First-principles data

With SevenNet-l3i5 (machine-learned potential), we obtain for the ZrTiMo2C4 (010) surface [C2/m] (7.7 Å film) a γ_surf of 2.6 J m-2.